Compound  Symmetry  Method  Formation enthalpy [eV/atom]
Cr1 O10 Si4  P-1  r2SCAN+U  -2.82
BaSrCa2Zn  P4/mmm  r²SCAN  -0.04
Ag1 Pd12 Zr3  P4/mmm  r²SCAN  -0.67
Cl7 Cs1 Mg2 Rb2  I4/mmm  r2SCAN+rVV10  -2.32
Cs1 Ga1 O6 Se2  C2/m  r²SCAN  -1.40
LiCdSBr  P3m1  r2SCAN+rVV10  -1.21
Fe3NiAl4  P4/mmm  r²SCAN  -0.34
Se4 Ta3 Te2  P-6m2  r2SCAN+rVV10  -0.73